CO<sub>2</sub>-III, +2.25% (010) biaxial strain / HSE06+D3 / longest center-to-vertex distance in the C coordination polyhedron 1.162 Å / strain perpendicular to the (010) plane -1.626 %
Pd<sub>3</sub>Pt<sub>3</sub>Fe (space group Cm, #8) / PET-OMat-S (machine-learned potential) / enthalpy of formation -0.11 eV/atom